Crystal & Space group & Method & ΔEf [eV/atom] \\
\hline
IrAsTe & P213 & r2SCAN+D4 & -0.53 \\
BrCs6KO2 & #187 & DFT (r2SCAN) & -1.03 \\
Bi2Cs2Hf & #72 & r2SCAN+rVV10 & -0.46 \\
AgC4Cs2Cu & #139 & DFT (r2SCAN) & 0.28 \\
MgS4SnTl2 & #121 & r2SCAN+rVV10 & -0.78 \\
Ni4PbSc & #216 & DFT (r2SCAN) & -0.24 \\
I4PtTl2 & #14 & r2SCAN+rVV10 & -0.47 \\
K4NbO12Ru2Ta & #123 & r2SCAN+rVV10 & -2.18 \\
Cl7Co2W & #13 & r2SCAN+U & -1.05 \\
C4CaLa & #12 & DFT (r2SCAN) & -0.21 \\
CdS5Zn4 & #82 & DFT (PBE) & -0.78 \\
monoclinic Cu2S3Si & - & r2SCAN+rVV10 & -0.56 \\
As2Au3Rb3 & #166 & DFT (PBE) & -0.49 \\
LaAcCl6 & P21/m & r2SCAN+rVV10 & -2.91 \\
C4CdCu2N4 & #12 & DFT (r2SCAN) & 0.30 \\
cubic perovskite CsF3Sr & - & DFT (r2SCAN) & -3.67 \\